DFT results

| Formula | Functional | Remark | Result |
|---|---|---|---|
| pentatitanium trisilicide (0001) [P63/mcm]/gold(111) [Fm-3m] interface | r2SCAN+rVV10 | - | ideal work of separation (W_sep) 3.29 J m-2; shortest distance across the interface 2.51 Å; contact potential difference Φ(Ti5Si3) − Φ(Au) -2.22 eV |
| titanium nitride (100) [Fm-3m]/iron monosilicide (110) [P213] interface, lattice match 3 | r2SCAN+rVV10 | this method failed a lab check: work of separation | ideal work of separation (W_sep) 1.86 J m-2 |
| barium hexafluorostannate (01-12) [R-3]/iron diselenide (010) [Pnnm] interface | r2SCAN+rVV10 | - | ideal work of separation (W_sep) 0.563 J m-2; shortest distance across the interface 2.09 Å; dipole potential step across the interface -0.222 eV |
| cadmium selenide (110) [F-43m]/tin telluride (100) [Fm-3m] interface, lattice match 2 | r2SCAN+rVV10 | - | ideal work of separation (W_sep) 0.327 J m-2; shortest distance across the interface 2.98 Å; dipole potential step across the interface 0.675 eV |
| yttrium disilicide (11-20) [P6/mmm]/gold(100) [Fm-3m] interface, lattice match 2 | r2SCAN+rVV10 | - | ideal work of separation (W_sep) 2.19 J m-2; shortest distance across the interface 2.39 Å; contact potential difference Φ(YSi2) − Φ(Au) -1.36 eV |
| MgAu(111) [Pm-3m]/barium disilicate (100) [Pnma] interface | r2SCAN+rVV10 | this method failed a lab check: work of separation | ideal work of separation (W_sep) 0.937 J m-2 |
| zinc fluoride (110) [P42/mnm]/cadmium germanium arsenide (101) [I-42d] interface | r2SCAN+rVV10 | - | ideal work of separation (W_sep) 0.493 J m-2; shortest distance across the interface 2.30 Å; dipole potential step across the interface 0.692 eV |
| Ti2AlN(0001) [P63/mmc]/gallium telluride (20-1) [C2/m] interface | r2SCAN+rVV10 | this method failed a lab check: work of separation | ideal work of separation (W_sep) 2.13 J m-2 |
| platinum(111) [Fm-3m]/silver gallium telluride (101) [I-42d] interface | r2SCAN+rVV10 | this method failed a lab check: work of separation | ideal work of separation (W_sep) 2.06 J m-2 |
| tantalum monoboride (111) [Cmcm]/Ir4Si5(001) [P21/m] interface | r2SCAN+rVV10 | - | ideal work of separation (W_sep) 3.76 J m-2; shortest distance across the interface 2.11 Å; contact potential difference Φ(TaB) − Φ(Ir4Si5) -0.629 eV |
| Im-3m Ta(110) on Cmcm YGe3(001), fit 3 | r2SCAN+rVV10 | - | ideal work of separation (W_sep) 3.19 J m-2; shortest distance across the interface 2.51 Å; contact potential difference Φ(Ta) − Φ(YGe3) 0.895 eV |
| AuSn(10-10) [P63/mmc]/ditantalum boride (001) [I4/mcm] interface | r2SCAN+rVV10 | - | ideal work of separation (W_sep) 2.89 J m-2; shortest distance across the interface 2.76 Å; contact potential difference Φ(AuSn) − Φ(Ta2B) -0.614 eV |